Relaxed structures from a DFT study of Al on Zn's site near the interface of amorphous Al2O3 on amorphous InGaZn4O7

They can include metastable forms and reference structures, such as a clean host or a free molecule. Learned potentials proposed many of the starting structures, and made any amorphous part.

A periodic cell (Al105Ga22In22O310Zn87, charge +1), relaxed in HSE06:
546
Lattice="11 11 0 -11 11 0 0 0 25.5228" pbc="T T T"
Zn 3.565 4.387 0.03
O 2.178 11.31 0.004
Al -7.385 12.341 0.032
Zn 3.581 15.374 0.05
Al 3.624 12.335 0.053
Zn 0.557 1.341 0.163
O -2.445 7.756 0.171
Zn 0.556 12.334 0.178
O -5.491 14.876 0.16
O 5.524 14.872 0.175
O -2.431 18.76 0.167
Al -0.309 4.589 0.316
Zn 2.246 6.964 0.337
Al -0.312 15.585 0.325
Zn 2.283 17.938 0.312
Zn -0.484 7.908 0.406
Zn -5.906 8.62 0.367
Zn 5.09 8.637 0.354
Zn -0.467 18.904 0.413
Ga -4.359 11.492 0.495
Ga 6.66 11.501 0.477
O -4.005 9.721 0.568
O 7.013 9.731 0.557
In -3.425 5.824 0.654
In -3.427 16.834 0.657
O -7.799 8.823 0.762
O 3.201 8.834 0.766
O 2.997 5.617 1.416
O -4.991 7.181 1.435
O 6.014 7.222 1.431
Zn -2.384 13.289 1.413
Zn 8.624 13.309 1.395
O 2.996 16.604 1.432
O 3.976 12.839 1.717
O -7.049 12.853 1.692
O -0.563 1.557 1.815
O -0.564 12.554 1.828
O -3.224 3.996 2.052
O -0.127 4.48 2.098
O 0.865 7.604 2.094
In -3.258 8.451 2.105
In 7.761 8.468 2.09
O 6.893 12.349 2.087
O -4.137 12.356 2.103
O -3.234 14.979 2.052
O -0.141 15.479 2.114
O 0.85 18.61 2.098
In -5.288 14.187 2.246
In 5.743 14.18 2.284
Zn 4.456 6.529 2.368
Zn 4.464 17.493 2.396
Zn 1.345 16.72 2.548
Zn 1.361 5.703 2.556
O -2.317 6.604 2.566
Zn -8.639 8.892 2.586
Zn 2.353 8.902 2.59
O -2.359 17.596 2.563
Zn -0.283 10.898 2.802
Zn 10.691 10.897 2.765
O -1.477 9.373 2.942
Ga -7.954 11.96 3.046
O -1.465 20.355 2.956
Zn 0.336 2.802 3.141
O -9.341 10.678 3.056
O 1.682 10.681 3.066
Ga 3.053 11.953 3.058
Zn 0.327 13.792 3.151
O 4.856 4.865 3.28
O 4.828 15.818 3.338
Zn -0.539 7.686 3.516
Zn -0.52 18.685 3.539
In -2.052 4.827 3.632
O -7.218 7.901 3.617
O 3.8 7.932 3.622
O -4.062 9.573 3.628
O 6.977 9.646 3.614
In -2.062 15.817 3.619
O 2.173 2.443 3.798
O -6.618 11.01 3.848
Zn -4.713 11.637 3.849
Zn 6.33 11.629 3.848
O 2.177 13.44 3.813
O 4.402 11.012 3.882
O 1.961 5.461 4.436
Zn -5.718 8.918 4.442
Zn 5.323 8.928 4.381
O -5.47 13.549 4.358
O 5.77 13.482 4.37
O 1.905 16.492 4.448
In 3.442 3.85 4.633
Ga -2.38 10.007 4.581
Ga 8.642 9.979 4.618
O -0.78 3.413 4.667
O -0.8 14.389 4.684
In 3.334 14.912 4.673
Zn -5.263 5.675 4.845
O -0.741 11.158 4.79
O 10.213 11.161 4.784
Zn -5.229 16.665 4.785
O 0.888 8.373 4.865
O 0.896 19.391 4.876
O -1.043 6.302 5.036
Zn 2.564 7.318 5.038
O -1.054 17.292 5.021
Zn -9.982 10.341 5.123
Zn 2.587 18.341 5.078
Zn 0.981 10.306 5.221
O -3.42 5.02 5.278
O -3.349 11.421 5.35
O -3.417 16.001 5.279
O 6.33 7.346 5.477
O -4.692 7.337 5.559
O 7.621 11.236 5.597
In 0.389 4.823 5.73
Zn -6.763 11.447 5.737
In 0.343 15.831 5.75
O -2.115 8.619 5.759
Zn 4.204 11.38 5.751
O -2.082 19.585 5.768
Ga -2.905 6.859 5.899
Zn -1.599 12.541 5.931
Ga -2.886 17.834 5.887
Zn 9.442 12.465 6.032
O 4.639 4.65 6.083
O 4.642 15.553 6.088
O -5.919 9.726 6.198
O 5.269 9.723 6.209
O -8.623 11.198 6.204
In -4.566 14.201 6.185
In 6.522 14.218 6.174
O 2.39 11.185 6.257
In -0.305 7.909 6.583
In -0.264 18.937 6.606
O 1.805 3.577 6.678
O 1.801 14.591 6.655
O 3.2 7.771 6.818
Zn -4.38 10.796 6.912
Al 6.515 10.772 6.908
O 3.233 18.714 6.852
O 5.475 12.263 7.045
O -5.649 12.451 7.018
Zn 1.51 12.664 7.041
Zn 1.536 1.653 7.053
Zn 5.187 7.972 7.072
O -2.824 13.449 7.149
Zn -5.692 8.12 7.241
O 8.225 13.448 7.159
O 0.561 6.153 7.415
O 0.534 17.152 7.432
O 0.656 9.467 7.485
Zn -8.254 9.574 7.463
O -0.277 1.45 7.638
Zn 2.635 9.566 7.573
O -0.306 12.484 7.593
O 0.737 20.419 7.557
O -2.266 6.913 7.719
O -2.325 17.933 7.723
Zn 4.692 5.095 7.988
Zn 4.688 16.093 7.967
Zn 2.312 6.766 8.218
O 6.257 15.004 8.166
O -4.728 15.059 8.188
Zn 2.309 17.794 8.254
O 6.936 9.997 8.417
Ga 1.972 3.833 8.533
O -5.394 6.73 8.535
O 5.594 6.79 8.505
O -4.241 9.642 8.455
Ga 1.974 14.839 8.521
Zn -1.254 2.862 8.589
Zn -6.762 12.174 8.592
Zn 4.244 12.177 8.6
Zn -1.303 13.868 8.553
Zn -0.005 10.851 8.654
Zn 0.068 21.812 8.687
Zn -3.695 5.624 8.843
Zn -4.004 13.38 8.815
Zn 7.036 13.373 8.836
Zn -3.67 16.657 8.812
O -7.171 10.294 8.922
O 3.857 10.285 8.911
O -8.439 13.121 8.906
O 2.578 13.121 8.863
Zn -0.761 5.725 8.958
Zn -0.736 16.719 8.992
O 3.115 5.132 9.106
In -2.667 8.517 9.139
In 8.302 8.583 9.089
O 3.118 16.123 9.099
O -2.206 15.483 9.344
O 0.394 4.015 9.422
O -2.22 4.469 9.351
O 0.409 14.994 9.43
O -1.509 10.138 9.715
O 9.535 10.111 9.73
O 2.336 7.784 9.803
O -5.31 12.412 9.935
O 5.682 12.428 9.942
O 2.39 18.722 9.886
Zn -5.286 10.244 10.106
Zn 5.703 10.305 10.134
O 8.581 13.047 10.097
O -2.436 13.055 10.084
O 1.185 10.975 10.232
O -0.548 7.134 10.261
O -9.812 10.967 10.291
O -0.52 18.115 10.293
O -3.457 7.097 10.413
Zn -5.468 7.274 10.4
Zn 5.529 7.293 10.381
O -3.459 18.162 10.37
In -8.139 9.611 10.704
In 2.855 9.622 10.707
Ga -2.435 11.391 10.847
Ga 8.588 11.368 10.827
Ga 1.098 7.276 11.04
In -8.842 12.692 11.001
In 2.14 12.703 10.973
Ga -2.57 3.686 11.131
Ga -2.575 14.686 11.118
Ga 1.112 18.265 11.091
O -6.222 8.844 11.243
O 4.773 8.862 11.228
Zn 3.471 16.115 11.242
Zn 3.481 5.105 11.258
Zn 0.416 4.41 11.396
Zn -0.212 9.98 11.399
O -3.826 10.413 11.396
O 7.198 10.374 11.365
Ga -5.59 13.47 11.405
Ga 5.398 13.496 11.405
O -4.394 14.899 11.36
O 6.609 14.905 11.357
Zn 0.409 15.407 11.402
Zn -0.205 20.968 11.438
O -7.29 14.186 11.489
O 3.692 14.189 11.463
Zn -2.013 6.966 11.734
Zn -2.015 17.984 11.708
O -1.392 4.945 11.848
O -7.49 11.319 11.819
O 3.493 11.33 11.809
O -1.403 15.943 11.844
O 4.962 6.162 11.928
O 1.72 5.788 12.029
O -6.049 6.146 11.95
O 1.212 8.821 12.027
O 1.718 16.765 12.068
O 1.219 19.814 12.065
O 0.733 2.665 12.158
O -1.184 11.447 12.168
O 9.795 11.433 12.189
O 0.738 13.664 12.162
O -1.58 8.667 12.643
O -1.577 19.66 12.661
Zn -4.527 5.306 12.793
Zn -4.529 16.302 12.787
O -2.533 2.648 12.898
O -2.539 13.637 12.891
Zn -6.258 7.857 12.987
Zn 4.748 7.863 12.98
Zn -3.247 9.586 13.04
Zn 7.766 9.594 13.041
Ga -0.804 1.984 13.135
O -5.365 12.642 13.143
O 5.633 12.643 13.13
Ga -0.806 12.992 13.137
Al -6.873 11.538 13.427
Al 4.123 11.543 13.416
O -2.994 6.247 13.617
O -3 17.255 13.603
Zn 0.034 8.588 13.689
Zn 0.033 19.58 13.716
Zn -1.327 5.293 13.805
Zn -1.33 16.304 13.798
O 3.02 7.547 13.878
O 3.021 18.539 13.894
Al 2.018 6.087 14.044
Al 2.023 17.075 14.048
O -4.648 8.334 14.11
O 6.348 8.342 14.103
Ga -3.879 13.428 14.125
Ga 7.123 13.424 14.124
Zn -6.685 14.255 14.101
Zn 4.32 14.254 14.117
Zn 1.57 2.702 14.16
O 2.735 4.444 14.227
O 0.233 6.681 14.229
Zn 1.573 13.701 14.156
O 2.739 15.433 14.242
O 0.237 17.671 14.245
O -6.765 9.992 14.348
O 4.234 9.997 14.334
O -7.813 12.668 14.279
O 3.191 12.668 14.28
O -4.811 15.075 14.345
O 6.192 15.07 14.348
O 0.203 1.254 14.429
O -0.454 3.743 14.399
O 0.197 12.263 14.435
O -0.466 14.746 14.394
O -3.78 10.645 14.621
O 7.218 10.652 14.615
O 1.247 9.641 14.833
Al 2.863 8.932 14.947
O 1.249 20.636 14.856
Al -3.426 7.321 14.982
Al -8.135 8.925 14.959
Al -3.433 18.322 14.974
Al -5.202 9.769 15.263
Al 5.795 9.773 15.258
Al -10.625 11.01 15.571
Al 0.373 11.009 15.564
O -1.951 7.833 15.846
O -3.199 12.894 15.775
O 7.805 12.892 15.774
O -1.963 18.834 15.844
O 4.344 5.694 16.015
O 1.822 6.016 15.986
O -1.28 10.43 15.967
O 9.72 10.426 15.966
Al -2.868 11.187 15.993
Al 8.133 11.185 15.991
O 4.351 16.689 16.021
O 1.835 17.01 15.999
Al -0.233 3.788 16.117
Al 0.188 6.722 16.055
Al -0.238 14.778 16.112
Al -5.103 15.783 16.064
Al 5.902 15.78 16.068
Al 0.202 17.708 16.068
Al 2.962 4.448 16.151
O -4.183 6.379 16.235
O -6.407 14.248 16.168
O 4.596 14.243 16.173
Al 2.966 15.44 16.159
O -4.195 17.383 16.225
O 1.5 3.268 16.263
O 1.496 14.263 16.265
O -0.895 5.431 16.587
O -7.815 8.411 16.602
O 3.184 8.422 16.59
O -5.666 11.167 16.563
O 5.333 11.166 16.559
O -0.889 16.424 16.593
O -4.635 8.901 16.706
O 6.363 8.903 16.7
O -3.601 4.161 16.983
Al -1.265 8.972 16.973
O -3.6 15.165 16.98
Al -1.268 19.965 16.97
O 0.336 8.2 17.067
O 0.919 11.543 17.064
O -10.092 11.555 17.072
Al -6.155 12.786 17.121
Al 4.846 12.782 17.125
O 0.331 19.188 17.073
O -1.147 2.89 17.249
O -1.149 13.883 17.25
Al 3.513 6.496 17.413
Al 3.511 17.494 17.412
Al 1.623 2.012 17.537
Al -2.448 5.371 17.545
Al 1.622 13.005 17.535
Al -3.035 13.544 17.53
Al 7.968 13.543 17.529
Al -2.441 16.364 17.549
O -3.262 11.011 17.734
O 7.738 11.009 17.731
Al -4.58 7.459 17.8
Al 6.423 7.457 17.791
Al 1.925 8.657 17.83
Al 1.921 19.646 17.838
O 3.066 4.736 17.935
O -7.712 12.537 17.946
O 3.289 12.537 17.948
O 3.071 15.728 17.94
Al -4.916 10.246 17.981
Al 6.084 10.243 17.977
O -4.828 13.344 18.211
O 6.174 13.34 18.214
O -5.979 6.564 18.442
O 5.025 6.561 18.438
O -3.219 6.6 18.569
O 2.421 7.203 18.626
O -3.217 17.597 18.563
O 2.416 18.19 18.631
O -1.515 9.434 18.672
O -1.515 20.431 18.669
O -8.786 10.033 18.839
O 2.216 10.037 18.843
O 1.096 2.951 18.929
O 1.095 13.942 18.929
Al -0.8 3.079 19.102
O -1.831 4.58 19.1
O -5.013 8.822 19.082
O 5.987 8.82 19.078
O -2.208 12.901 19.09
O 8.796 12.899 19.085
Al -0.799 14.074 19.107
O -1.829 15.576 19.103
Al -2.06 11.141 19.241
Al 8.943 11.139 19.237
Al -7.674 11.337 19.247
O -5.913 11.132 19.323
O 5.088 11.132 19.32
Al 3.328 11.34 19.251
Al 2.511 4.191 19.489
Al 2.51 15.182 19.489
Al -5.259 14.102 19.724
Al 5.741 14.102 19.724
O -4.55 4.695 20.057
O 1.139 5.299 20.072
Al -5.811 5.933 20.082
Al 5.192 5.935 20.079
Al -0.995 8.509 20.067
O -7.054 14.114 20.107
O 3.945 14.109 20.111
O -4.548 15.696 20.057
O 1.14 16.286 20.079
O 0.73 19.408 20.149
Al -0.996 19.505 20.063
Al -2.82 5.63 20.151
O 0.73 8.413 20.152
Al -2.82 16.626 20.151
Al 2.028 6.963 20.333
O 10.675 11.25 20.262
O -0.327 11.252 20.266
Al 2.029 17.952 20.337
Al -9.821 10.143 20.419
Al 1.179 10.147 20.421
O -1.67 7.003 20.466
O -1.672 17.999 20.465
O 3.572 5.581 20.638
Al -5.954 8.642 20.571
Al 5.047 8.644 20.568
O -3.244 10.812 20.559
O 7.758 10.81 20.555
O 3.572 16.576 20.644
O -8.554 11.419 20.784
O 2.446 11.423 20.788
O -0.467 3.029 20.941
Al -4.897 11.345 20.855
Al 6.106 11.345 20.851
O -0.464 14.024 20.947
O -7.683 8.33 20.976
O 3.319 8.335 20.976
O -5.096 13.067 21.146
O 5.906 13.067 21.146
O -5.146 7.157 21.194
O 5.856 7.158 21.191
Al 0.569 4.362 21.418
Al 0.574 15.353 21.429
O -1.482 9.191 21.648
O -1.48 20.186 21.644
Al -0.252 1.427 21.661
O -5.7 9.987 21.659
O 5.301 9.99 21.655
Al -0.252 12.423 21.672
Al -6.74 13.631 21.844
Al 4.263 13.63 21.848
O 2.185 3.763 22.04
O -2.631 5.552 22.021
O -2.628 16.547 22.023
O 1.839 6.641 22.136
O 2.189 14.759 22.056
O 1.838 17.632 22.14
Al -1.975 7.299 22.188
Al -2.595 10.491 22.227
Al 8.41 10.491 22.221
Al -1.973 18.295 22.187
O -10.05 10.073 22.355
O 0.947 10.079 22.357
Al 3.283 5.335 22.503
O -1.762 12.128 22.53
O 9.239 12.129 22.516
Al 3.286 16.331 22.511
Al -8.65 11.318 22.572
Al 2.352 11.321 22.575
Al -8.02 8.065 22.741
Al 2.982 8.067 22.741
O -7.042 12.148 22.769
O 3.96 12.15 22.771
O -6.287 15.078 22.82
O 4.714 15.074 22.828
O 1.069 1.614 22.929
O 1.071 12.614 22.941
O -0.216 4.821 22.954
O -3.369 7.926 23.012
O 7.634 7.924 23.011
O -4.161 11.322 22.997
O 6.842 11.324 22.994
O -0.214 15.816 22.963
Al -5.026 7.211 23.082
Al 5.975 7.214 23.081
O -6.789 6.823 23.166
O 4.213 6.824 23.162
Al -2.045 4.588 23.333
O -0.565 7.496 23.269
Al -2.045 15.586 23.339
O -0.564 18.491 23.27
Al -0.386 9.311 23.36
Al -5.932 10.565 23.38
Al 5.07 10.571 23.376
O -3.442 14.38 23.405
O 7.557 14.384 23.396
Al -0.383 20.307 23.359
O -7.743 9.846 23.481
O 3.257 9.851 23.482
Al -3.1 12.659 23.548
Al 7.903 12.664 23.533
Al 0.818 6.359 23.64
Al 0.815 17.353 23.644
Al 1.645 3.265 23.76
Al 1.653 14.261 23.777
O -2.039 9.943 23.892
O 8.967 9.945 23.885
Al -4.959 15.214 24.001
Al 6.043 15.211 24.008
O 2.278 5.09 24.083
O -5.247 8.862 24.085
O 5.757 8.868 24.079
O 2.288 16.089 24.097
O -4.471 5.874 24.221
O 1.937 7.874 24.207
O -4.47 16.877 24.222
O 1.934 18.869 24.206
Al -3.304 8.886 24.546
Al 7.705 8.887 24.541
O -7.998 13.729 24.764
O 3.008 13.723 24.786
Al -8.881 9.567 24.993
Al 2.119 9.571 24.994
O 0.384 3.165 25.078
O -1.923 4.748 25.114
O 0.298 9.542 25.072
O -5.955 11.409 25.077
O 5.051 11.409 25.08
O 0.389 14.162 25.093
O -1.924 15.751 25.12
O 0.299 20.539 25.071
O -2.987 12.468 25.272
O 8.029 12.479 25.255
O 0.347 6.158 25.41
O 0.356 17.15 25.419
O -8.826 11.309 25.513
